* the reaction MoO2(CH3)Br* + H* → MoO2Br* + CH4* on Mo(110): RPBE//rev-vdW-DF2 (remark: this method puts whole depositions too far uphill) reaction energy for separately adsorbed reactants and products 0.01 eV
* CHCO(ads) → CH(ads) + CO(ads) on Ru(0001): RPBE//rev-vdW-DF2 (remark: not checked against measurements) reaction energy for separately adsorbed reactants and products -1.11 eV
* mono-H-terminated Si(111), one H per top-layer Si, etch step (*Si)SiF3 + HCl(g) → *SiH + SiClF3(g) (HCl breaking the last Si-Si back bond; once the site has reacted with 2 HF), simulation cell with a 1.15 nm² cross-section parallel to the surface: r2SCAN+rVV10 (remark: not checked against measurements; other bonds change too) ΔE from separated reactants to adsorbed products, prior to desorption -0.62 eV
* hydroxylated α-cristobalite SiO2(101) (4.9 OH/nm², single silanols), etch step (*O)3Zr(OH) + HF(g) → (*O)3ZrF + H2O(g) (HF replacing OH; Zr in place of the reacting Si atom), computational cell spanning 1.63 nm² in the surface plane: rev-vdW-DF2//r2SCAN+rVV10 (remark: not checked against measurements) energy of the separated products relative to the separated reactants -0.50 eV, reaction energy before product desorption (relative to isolated reactants) -1.17 eV, desorption energy of the gas-phase product 0.68 eV
* clean TiN(100) surface, etch step *Ti + *NH2 + HBr(g) → *Ti-Br + NH3(g) (HBr turning NH2 into NH3; once the site has reacted with 2 HBr), simulation cell with a 1.16 nm² cross-section parallel to the surface: rev-vdW-DF2//r2SCAN+rVV10 (remark: not checked against measurements) net reaction energy including product desorption, relative to the separated reactants -1.29 eV, reaction energy from the separated reactants to the separated products, at the best site found -1.36 eV, ΔE from separated reactants to adsorbed products, prior to desorption -2.21 eV, product desorption energy 0.92 eV
* SiI2CH3(ads) → CH3(ads) + SiI2(ads) on Cu(111): rev-vdW-DF2 (remark: not checked against measurements) reaction energy for separately adsorbed reactants and products 0.10 eV
* amorphous Al2O3 with 7.2 OH/nm², reaction O-H* + Ru(EtCp)(NC4H4) → O-Ru(NC4H4)* + EtCpH (Ru(EtCp)(NC4H4) = (ethylcyclopentadienyl)(pyrrolyl)ruthenium), cell footprint 1.11 nm²: r2SCAN+rVV10 (remark: not checked against measurements; one patch of a glass that a learned potential made; the slab has a lower form) E(adsorbed products) − E(separated reactants) 0.11 eV, energy of the separated products relative to the separated reactants 1.87 eV, ΔE_rxn (separated reactants → separated products, surface annealed) 1.46 eV, desorption energy of the gaseous by-product 1.76 eV
* decomposition of surface-bound SiH3SiH2SiH2 to surface-bound SiH2SiH2 and SiH3 on silicon-terminated tetragonal MoSi2(112): RPBE//rev-vdW-DF2 (remark: not checked against measurements) reaction energy for separately adsorbed reactants and products -0.90 eV
* Cu2O(100) model of the Cu native oxide, with 5.6 bridging OH sites per nm², reaction HfCp2Me2 → Hf(C5H5)2Me* + Me* (with one of the surface's OH pulled off it and onto the Hf in the product's settled form, so that the unit has no bond to the surface; HfCp2Me2 = bis(cyclopentadienyl)dimethylhafnium), cell footprint 1.43 nm²: r2SCAN+rVV10 (remark: not checked against measurements; a product has no bond to the surface, and might desorb) ΔE_rxn (separated reactants → adsorbed products, surface annealed) -1.89 eV
* CH3CH2CH3* → CH3CH2CH2* + H* on Rh(211): r2SCAN+rVV10//rev-vdW-DF2 (remark: not checked against measurements; the slab's lower magnetic state isn't used) reaction energy for separately adsorbed reactants and products -0.29 eV
* the reaction CoCp(CO)* → Co(CO)* + (Cp)* on Al/Co-terminated CoAl(110): optB88-vdW//rev-vdW-DF2 (remark: this method puts whole depositions too far uphill) reaction energy for separately adsorbed reactants and products 1.00 eV
* amorphous Si3N4 with 4.3 NH2 and 4.3 NH per nm², reaction N-H* + Hf(NMe2)4 → N-Hf(NMe2)3* + HNMe2 (Hf(NMe2)4 = tetrakis(dimethylamido)hafnium) at a full inhibitor layer of HCOOH (bound by HCOOH + NH2* → CHO2* + NH3; 4.3 per nm²), 1.16 nm² cell: HSE06-D3(BJ)//r2SCAN+rVV10 (remark: not checked against measurements; its edge-sharing tetrahedra may be unusually reactive; one patch of a glass that a learned potential made; the slab has a lower form) E(adsorbed products) − E(separated reactants) -1.28 eV
* the reaction CH3OH* + F* → CH3O* + HF* on Ir(211): r2SCAN+rVV10//rev-vdW-DF2 (remark: not checked against measurements) reaction energy for separately adsorbed reactants and products 0.17 eV
* surface dissociation step CH3CH2CH2CH* + * → CH3CH2CH2C* + H* on Al/Sc-terminated Al3Sc(111): optB88-vdW//rev-vdW-DF2 (remark: not checked against measurements) reaction energy for separately adsorbed reactants and products 0.44 eV
* decomposition of adsorbed Ru(CH3CH(CH2)CH3)F4 into adsorbed RuF4 and adsorbed CH3CH(CH2)CH3 on the Al-terminated (100) surface of RuAl: r2SCAN+rVV10//rev-vdW-DF2 (remark: this method puts whole depositions too far uphill) reaction energy for separately adsorbed reactants and products -0.20 eV
* reaction step from WBr5* and AlH3* to AlH3Br* and WBr4* on the W(110) facet: optB88-vdW//rev-vdW-DF2 (remark: this method puts whole depositions too far uphill) reaction energy for separately adsorbed reactants and products -0.91 eV